Calculated properties

rhombohedral Sc2PbP (space group R-3m) by r2SCAN => bulk elastic modulus 76 GPa
Hg3Te2Se (space group Imm2) by r²SCAN+rVV10 => bulk elastic modulus 46 GPa
tetragonal NaPt4Cd8 (space group I4/mmm) by r2SCAN => bulk elastic modulus 91 GPa
B2 WMo by r2SCAN => bulk elastic modulus 298 GPa
pyrite-type Ir3Te8 (space group R-3) by r²SCAN+rVV10 => bulk elastic modulus 80 GPa
Sc9Sn3N2 (space group P-3m1) by r2SCAN => bulk elastic modulus 96 GPa
triclinic Y4Ga4O11 (space group P1) by r²SCAN+rVV10 => bulk elastic modulus 138 GPa
tetragonal VSiO4 (space group I41/amd) by r2SCAN => bulk elastic modulus 225 GPa
A-site-ordered perovskite YCu3Cr4O12 by r²SCAN+U => bulk elastic modulus 235 GPa
monoclinic Rb2Nb3Cl9 (space group C2/m) by r²SCAN+rVV10 => bulk elastic modulus 16 GPa
monoclinic Th3IrTe2 (space group C2/m) by r2SCAN => bulk elastic modulus 67 GPa
rhombohedral Mg4TeSe3 (space group R3m) by r2SCAN => bulk elastic modulus 46 GPa